## WF6 adsorbed on fluorinated monoclinic HfO2(-111), with 18.3 F per nm², coverage 0.76 per nm², intact
rev-vdW-DF2//r²SCAN+rVV10 results
remark: not checked against measurements; the surface is metastable, as it has a lower form; a bond of the surface opens
adsorption energy (negative if bound): -0.27 eV

## HCN adsorbed on Ir(111) with a precoverage of 5.8 CH nm⁻², periodic surface cell of 1.03 square nanometres
RPBE//rev-vdW-DF2 results
remark: the same calculation in rev-vdW-DF2 missed its lab check on clean surfaces
adsorption energy E_ads (negative = bound): -0.22 eV
adsorption energy penalty vs. the clean surface (positive = weaker binding): 0.45 eV

## butanal adsorbed on amorphous SiO2 with 4.1 OH per nm², intact molecule, surface coverage 0.69 nm^-2
r²SCAN+rVV10 results
remark: this method missed its lab check; one small patch, and a learned potential made the glass; the surface is metastable, as it has a lower form; at best metastable, as a reacted form is lower in r2SCAN+rVV10
adsorption energy (negative if bound): -1.19 eV

## Al/Ni-terminated NiAl(110) with adsorbed CH4
rev-vdW-DF2 results
remark: this method missed its lab check
adsorption energy E_ads (negative = bound): -0.11 eV

## Si2H6 on clean MgO(100), intact molecule, surface coverage 0.71 nm^-2
RPBE-D3//r²SCAN+rVV10 results
remark: not checked against measurements
adsorption energy (negative if bound): -0.70 eV

## ZnEt2 adsorbed on fluorinated bixbyite Y2O3(111), with 3.1 bridging F per nm², intact molecule, surface coverage 0.52 nm^-2
RPBE-D3//r²SCAN+rVV10 results
remark: not checked against measurements
adsorption energy (negative if bound): -0.90 eV

## ZnEt2 adsorbed on hydroxylated anatase TiO2(001), with 4.7 terminal OH per nm², intact molecule, surface coverage 0.78 nm^-2
HSE06-D3//r²SCAN+rVV10 results
remark: not checked against measurements; the real surface's reconstruction is left out
adsorption energy (negative if bound): -0.77 eV

## Si-terminated TiSi(210) (lattice constants b < c < a) with adsorbed C2H4
r²SCAN+rVV10//rev-vdW-DF2 results
remark: the same calculation in rev-vdW-DF2 missed its lab check
adsorption energy E_ads (negative = bound): -0.85 eV
formation energy ΔE_f with respect to gaseous CH4 and H2: 1.77 eV